[ωB97X-D3(BJ)] gaseous Pt(OH)(hfac)⁻, doublet, anion of: (hexafluoroacetylacetonato)(hydroxo)platinum: shortest center-to-ligand Pt-O distance = 1.969 Å, longest centre–ligand distance r_max(Pt–O) = 2.356 Å, smallest O–Pt–O valence angle = 83 deg, maximum O–Pt–O valence angle = 167 deg
[rev-vdW-DF2] overall reaction 5 Mo(CO)₆(g) + 6 SiH₂I₂(g) → Mo₅Si₃(s) + 3 SiI₄(g) + 30 CO(g) + 6 H₂(g) (remark: this method missed its lab check, putting depositions too far uphill): electronic energy of reaction = 21.75 eV, ΔG at 200 °C with each gas at 1 bar = 1.92 eV, ΔG at 300 °C with each gas at 1 bar = -1.83 eV, ΔG at 400 °C with each gas at 1 bar = -5.54 eV
[G0W0@ωB97X-D3(BJ)//ωB97X-D3(BJ)] gaseous MnCl(CO)5, name: pentacarbonylchloromanganese (remark: not checked against measurements): vertical ionization energy from occupied level 13 (counted from the HOMO, degenerate levels as one) = 23.1 eV, vertical ionization energy from occupied level 14 (counted from the HOMO, degenerate levels as one) = 35.7 eV
[DFT-r2SCAN] GaAs, vacancy–B defect pair (v_As–B_Ga), charge +3, C3v symmetry, local vibrational mode: the highest of 2, 2-fold degenerate: ¹¹B→¹⁰B isotope shift of the harmonic frequency for the defect's B atom = 27.7 cm^-1
[ωB97M-V/C-PCM//B3LYP-D4] the aqueous cleavage of the Si-Si bond of SiH2(NH2)-SiH3 (a cluster model of silicon-rich nitride) by HF2⁻, 3 further explicit waters, etchant at 1 mol/L, associative path (remark: this method missed its lab check): Gibbs free energy of association of the separated reactants into the reactant complex at 25 °C = 44.0 kJ/mol, free energy of the Si–F bond-forming transition state TS1 relative to the isolated reactants at 25 °C = 54.1 kJ/mol, free energy of intermediate 1 (adduct) at 25 °C with respect to the separated reactants = -5.8 kJ/mol, G_rel(TS2) at 25 °C (Si–F bond making, isolated reactants = 0) = 12.5 kJ/mol, free energy of intermediate 2 (an adduct) with respect to the isolated reactants at 25 °C = -10.3 kJ/mol, ΔG_rel(TS3) vs. separated reactants, Si-Si dissociation, 25 °C = 13.4 kJ/mol
[DFT-HSE06] polar orthorhombic (Pca21) Hf0.5Zr0.5O2 with Ag on 6.25% of the cation sites and compensating vacancies on 4.69% of the O sites, stress-free, one quasi-random Hf15Zr15Ag2O61 cell (remark: not checked against measurements): mean optical dielectric constant = 4.50
[PBEsol (partly with r2SCAN force constants) + T-matrix and Boltzmann transport] InP, Sr substituting for In, charge -1, no free-carrier scattering, 1e20 defects/cm³ (remark: the same calculation in r2SCAN missed its lab check on dopants that give free carriers): average phonon-defect relaxation rate 1/τ at 0.5 THz, mass mismatch only = 0.0034 ns⁻¹, average phonon-defect relaxation rate 1/τ at 1 THz, mass mismatch only = 0.077 ns⁻¹, average phonon-defect relaxation rate 1/τ at 1.5 THz, mass mismatch only = 0.91 ns⁻¹, average phonon-defect relaxation rate 1/τ at 2 THz, mass mismatch only = 6.7 ns⁻¹, average phonon-defect relaxation rate 1/τ at 3 THz, mass mismatch only = 2.4 ns⁻¹
[DFT-r2SCAN] Cu in Fm-3m, Ni_Cu–F_Cu defect pair, 108-site supercell, 2.07 Å apart, on lattice sites 2.53 Å apart, sharing 4 host neighbours: excess relaxation volume of the pair over the two separated defects combined = 0.5 Å³, maximum host-atom displacement = 0.06 Å, net Bader charge of nickel = 0.10 e, closest Ni-Cu contact = 2.47 Å, displacement of Ni from the ideal lattice site = 0.03 Å, net Bader charge of fluorine = -0.74 e
[HISS] β-Si₃N₄, O–P defect pair (Oᵢ–P_Si), net spin 1 μB at charge -2 and 0 μB at charge -3, in a metastable form at charge -3 (remark: one charge is never the lowest (negative U)): mass-weighted displacement ΔQ between charge states -2 and -3 = 8.26 amu^½ Å, max. atomic displacement, -2/-3 = 1.09 Å
[LAK ΔSCF on r2SCAN geometries] a-InGaZnO (In:Ga:Zn = 2:1:3), nearest metal to an H on metal at interstitial H (charge -1) (remark: not checked against measurements; a learned potential made the glass; some sites include a lasting rearrangement of the glass; most sites probably have a lower form): 1σ of the Ga 2p CLS (N = 5 sites with Ga as that atom) = 0.26 eV, 1σ of the In 3d CLS (N = 6 sites with In as that atom) = 0.13 eV
[r2SCAN on PBEsol geometries] W in Im-3m, randomly placed Ta atoms on W sites, 25.0 per 100 lattice sites: Fermi-level DOS per atom = 0.33 states/(eV atom)
[B3LYP-D4/C-PCM with no outer waters] [Ba(C₅H₇O₂)(OH)(H₂O)₇] species in an aqueous medium, distorted bicapped square antiprismatic, singlet, ligand bound by 2 carbonyl O; ligand, in any protonation state: acetylacetonate: shortest bond length from Ba to the ligand's carbonyl O = 2.695 Å, longest bond length from Ba to the ligand's carbonyl O = 2.816 Å, shortest barium–water bond length = 2.840 Å, longest Ba–water bond distance = 2.953 Å, Ba–O_OH distance = 3.362 Å